Computed values

Formula; Space group; Functional; Mean atomic volume [Å3/atom]
Sn3SrO4; #190; r2SCAN; 18.2
AlBe2B2; #194; r2SCAN; 9.0